{"formula": "CdSnS2", "sg": "P4/mmm", "xc": "MACE-MPA-0 (machine-learned potential)", "remark": "without LO-TO splitting", "ω_max(Γ) [1/cm]": 181}
{"formula": "RuCo₂PdSi₈", "sg": "No. 123", "xc": "PBE", "density [g cm⁻³]": 5.366, "mean distance to the closest neighbouring atom [Å]": 2.344, "unit-cell edge length a [Å]": 3.801, "unit-cell edge length c [Å]": 11.78, "avg. NN distance at the Pd site (8 neighbors) [Å]": 2.529}
{"formula": "V₂Te₃", "sg": "No. 148", "xc": "PBE", "density of states within about 0.2 eV of the Fermi energy [states/eV per atom]": 1.008, "spin polarisation near the Fermi level [%]": 89.27, "maximum spin magnetic moment on a single atom [μ_B]": 2.025}
{"formula": "Sb (antimony)", "sg": "No. 141", "xc": "PBEsol", "density of states within about 0.2 eV of the Fermi energy [states/eV per atom]": 0.531, "mean magnitude of the group velocity on the Fermi surface [10⁵ m/s]": 13.73}
{"formula": "HfSiC₂", "sg": "No. 186", "xc": "RPBE", "electron effective mass [m0]": 0.33}
{"formula": "W3MoO12", "sg": "I4mm", "case": "+1.6% uniaxial strain along [001]", "xc": "r2SCAN", "avg. transverse strain εT [%]": -0.245}
{"formula": "MgDy₄Mn", "sg": "No. 216", "xc": "PBE", "unit-cell edge length a [Å]": 13.72}
{"formula": "ScCu₂InO₄", "sg": "No. 164", "xc": "r2SCAN", "atomic volume [Å^3/atom]": 13.3}